NaBa3RuO6 (space group R-3c), Y substituting for Ba, 1 in 12 / DFT-PBEsol (remark: not the ground state) / substitution energy -1.33 eV
ZrSiO4 (space group I41/amd), Cd substituting for Zr, 1 in 6 / DFT-PBEsol (remark: doubtful) / substitution energy 11.75 eV